DFT results

We ran TASK on r2SCAN geometries on substitutionally Ce-doped Zn2SnO4 (P4122) (25% of Sn sites, 3.1×10²¹ cm⁻³) (periodic array of neutral dopants, at the undoped r2SCAN lattice, no spin-orbit coupling) (remark: the same calculation in HSE06 missed its lab check; other states lie between the host-like edges) and found that its theoretical dopant-induced band-gap change ΔEg between host-derived band edges is 0.304 eV.
We ran PBE0-D3(BJ)//ωB97X-D3(BJ) on the reactant complex of the gas-phase abstraction Ru(dmbd)(CO)3 + Br → Ru(CH3C(CH2)C(CH2)CH2)(CO)3 + HBr (doublet; dmbd: 2,3-dimethylbutadiene) (remark: not checked against measurements) and found that its enthalpy relative to the separated reactants at 298 K is -86.4 kJ mol⁻¹.
We ran r2SCAN-D4/SMD//B3LYP-D4 on the attack of H3PO4(aq) that breaks the Si–N bond of Si(NH2)3-NH2 (a cluster representing silicon nitride) (2 further explicit waters, etchant at 1 mol/L, associative path) (remark: this method missed its lab check; the change with temperature is unreliable; ωB97M-V's Si-N barriers are far below those from measured etch rates) and found that its base-10 logarithm of the per-bond Eyring rate in s⁻¹ at 80 °C and an etchant concentration of 1 mol L⁻¹ is 5.8 and its base-10 logarithm of the per-bond Eyring rate in s⁻¹ at 160 °C and an etchant concentration of 1 mol L⁻¹ is 7.4.
When Mg on Sb's site in orthorhombic Sb2Se3 (Pnma) (on the 4c site with 6 Se neighbours at a mean 2.95 Å) is calculated with HSE06 (remark: not checked against measurements), the ε(-1/+1) − Ev is 0.40 eV and the Ec − ε(-1/+1) is 1.05 eV.